crystal, system, theory, remark, result
Ge, "Sb-vacancy complex, minimum-energy configuration at every charge state", DD-r2SCAN, -, "defect relaxation volume in charge state -2 at EF = E_VBM -8.3 Å³; relaxation volume (charge state -2, electron reservoir at the CBM) -23.8 Å³; minimum dE_f/dε over defect orientations for biaxial tensile strain in the (001) plane, q = -2, EF at the VBM 30 meV/%; maximum dE_f/dε over defect orientations for biaxial tensile strain in the (001) plane, q = -2, EF at the VBM 90 meV/%; minimum ∂E_form/∂ε over orientations, uniaxial tension along [110] with lateral relaxation, charge state -2, Fermi level at Ev 3 meV/%; upper limit over orientations of the formation energy vs. tensile strain slope, uniaxial stress along [110], charge -2, Fermi energy at the valence band edge 85 meV/%"
orthorhombic antipolar polymorph of Hf₀.₅Zr₀.₅O₂ with Pbca symmetry, "in-plane cell vectors of the polar phase's (011) plane scaled by -3% biaxial strain, own orientation of lowest energy, one special quasi-random Hf₁₆Zr₁₆O₆₄ cell", HSE06 on r2SCAN+rVV10 geometries, not checked against measurements, calculated Eg 5.69 eV
gallium nitride (GaN), "defect pair of Cd incorporated on the Ga sublattice and a F interstitial defect, charge -1, C1 but nearly Cs symmetry, local vibrational mode: the 3rd highest of 8, mostly of atoms other than the defect's F", HSE06 at r2SCAN's lattice, may lie within the host's longitudinal optical band, vibrational frequency in the harmonic approximation 756 cm⁻¹
"HfO₂ (monoclinic, (010) orientation) between TiN(001) electrode layers", O atom (bonded to 1 Mg at 2.05 Å and 3 Hf at 2.11 to 2.19 Å; bonded to the added Mg; 4.3 Å into the monoclinic HfO2(010) from the electrode's outer plane) at Mg on Hf's site (3.2 Å into the monoclinic HfO2(010) from the electrode's outer plane) in a stack, PBEsol ΔSCF on r2SCAN geometries, "atoms' shifts narrowly missed their lab check; one small model of the interface; the stack has a lower, rebuilt form; the shift's zero is unsure by a few tenths of an eV", ΔEB(O 1s) with respect to the mean EB 3 to 5.5 Å from the metal in monoclinic HfO₂(010) without the defect 0.03 eV; initial-state term of ΔEB(O 1s) relative to the mean EB at 3–5.5 Å from the metal in defect-free monoclinic HfO₂(010) -0.24 eV; final-state term of ΔEB(O 1s) relative to the mean EB at 3–5.5 Å from the metal in defect-free monoclinic HfO₂(010) 0.27 eV